Simulation summary

amorphous InGaZnO4, O atom (bonded to 1 In, 1 Ga and 2 Zn; 3.55 Å from the defect) at an O vacancy holding two H (charge +2; as one H on metal and a hydroxyl; the missing O was bonded to 1 In, 1 Ga and 1 Zn; nearest metals Ga at 1.8 Å, In at 2.4 Å, Zn at 2.5 Å, Zn at 3.0 Å and Ga at 3.6 Å) | HSE06 on r2SCAN geometries (remark: such values missed their lab check; a learned potential made the glass) | ¹⁷O quadrupole coupling C_Q (eQV_zz/h) 1.86 MHz
α-cristobalite SiO2(101) with 4.9 single silanols per nm², band of the rock of CH3 bonded to Si (the higher in wavenumber of 2 such; 2 modes per cell) at the reacting site after the step O-H* + SiMe2(NMe2)2 → O-SiMe2(NMe2)* + HNMe2, 1.6 nm² cell | DFT (PBEsol) (remark: such values missed their lab check in r2SCAN+rVV10; the product may have lower forms) | intensity-weighted band centre (harmonic) 814 cm-1